Calculated properties

Q: What does DFT (r2SCAN) give for the (10-10) rhombohedral AuNi₂PtSc₄ surface (R-3m) (thickness t = 6.6 Å)?
A: The surface energy σ is 1.49 J/m^2.

Task: estimate the DFT (LDA) result for the (001) monoclinic KNaSe₂Zn surface (C2/c) (thickness t = 10.8 Å) (remark: doubtful: it includes the strain energy of another functional's geometry).
Answer: surface energy σ 0.42 J/m^2

Q: What does DFT (PBEsol) give for the (100) tetragonal As₂Fe₄Sc surface (P4₂/mnm) (thickness t = 3.5 Å)?
A: The surface energy σ is 1.93 J/m^2.

Q: What does EAM (force field) give for the (110) tetragonal MoW₅ surface (P4/mmm) (thickness t = 8.9 Å)?
A: The surface energy σ is 2.50 J/m^2.

Q: What does r2SCAN+D3(BJ)-ATM give for the (101) scheelite lutetium orthovanadate surface (thickness t = 4.5 Å) (remark: doubtful: it includes the strain energy of another functional's geometry)?
A: The surface energy σ is 0.94 J/m^2.

Task: estimate the hybrid DFT (HSE06) result for the (001) tetragonal Ca₈Y surface (I4/mmm) (thickness t = 5.4 Å) (remark: doubtful: it includes the strain energy of another functional's geometry).
Answer: surface energy σ 0.50 J/m^2

Task: estimate the hybrid DFT (HSE06) result for the (010) surface of MgY2Te4 (C2/m) (4.3 Å film).
Answer: surface energy σ 0.31 J/m^2

Q: What does MACE-MPA-0 (machine-learned potential) give for the (001) orthorhombic AlNi₆Ti₅ surface (Immm) (thickness t = 17.9 Å)?
A: The surface energy σ is 1.88 J/m^2.